Computed values

- Cu2ZnCl4 (I-42m): DD-r2SCANH with spin-orbit coupling excess of the least direct gap over the band gap by DD-r2SCANH 0.00 eV